First-principles data

clean (110) facet of W, reaction C8H20NSi* + H2O → SiMe2(nBu)(NMe2) + OH* at a full inhibitor layer of butyl(dimethylamino)dimethylsilane (bound by SiMe2(nBu)(NMe2) → SiC8H20N* + ½ H2; 2.0 per nm²), surface cell area 1.48 nm², p = 10 Pa by transition-state theory on rev-vdW-DF2//r²SCAN+rVV10 (remark: r2SCAN+rVV10 missed its lab check on layers' densities and losses; a higher saddle may lie on the way) -> Arrhenius Ea of the reaction from the adsorbed state at 250 °C 0.57 eV, log10 of the forward rate constant from the adsorbed state (s⁻¹) at 250 °C 6.0, log10 of the reverse rate constant in s⁻¹ at 250 °C -1.6, log10 γ (γ = reaction probability per collision) at 250 °C -9.0
amorphous HfO2 surface bearing 6.7 OH groups per nm², reaction Hf(NMe2)4 → HfC8H24N4(H)* (in which the surface's O-H bond parts, with what it took from the surface in brackets; Hf(NMe2)4 = tetrakis(dimethylamido)hafnium) at a full inhibitor layer of isopropanol (bound by iPrOH + OH* → C3H7O* + H2O; 5.0 per nm²), surface cell area 1.19 nm², p = 10 Pa by transition-state theory on HSE06-D3(BJ)//r²SCAN+rVV10 (remark: not checked against measurements; one patch of a glass that a learned potential made; with estimated vibrations) -> Arrhenius Ea of the reaction from the adsorbed state at 250 °C 2.24 eV, log10 of the forward rate constant from the adsorbed state (s⁻¹) at 250 °C -11.6, base-10 logarithm of the per-site forward rate in s⁻¹ at 250 °C, assuming no reverse reaction -20.3
amorphous SiO2 surface bearing 4.1 OH groups per nm², reaction O-H* + GaMe3 → O-GaMe2* + CH4 (GaMe3 = trimethylgallium) at a full inhibitor layer of (dimethylamino)trimethylsilane (bound by SiMe3(NMe2) + H* → SiC3H9* + C2H7N; 2.8 per nm²), surface cell area 1.45 nm², p = 10 Pa by transition-state theory on optB88-vdW//r²SCAN+rVV10 (remark: not checked against measurements; one patch of a glass that a learned potential made; the slab has a lower form; with estimated vibrations) -> Arrhenius Ea of the reaction from the adsorbed state at 250 °C 1.58 eV, log10 of the forward rate constant from the adsorbed state (s⁻¹) at 250 °C -6.2, log10 of the reverse rate constant in s⁻¹ at 250 °C -6.5, log10 γ (γ = reaction probability per collision) at 250 °C -16.8
bare Ru(10-10), reaction [C6H5N]H* + Hf(NMe2)4 → [C6H5N]Hf(NMe2)3* + HNMe2 (Hf(NMe2)4 = tetrakis(dimethylamido)hafnium) at a full inhibitor layer of aniline (bound by aniline → C6H6N* + ½ H2; 3.3 per nm²), 0.92 nm² cell, gas at 10 Pa by transition-state theory on rev-vdW-DF2//r²SCAN+rVV10 (remark: not checked against measurements; crowded by its periodic images; its electronic state is in doubt; r2SCAN+rVV10's magnetism here may be an artefact; with estimated vibrations) -> Arrhenius Ea of the reaction from the adsorbed state at 250 °C 1.41 eV, log10 of the forward rate constant from the adsorbed state (s⁻¹) at 250 °C -5.3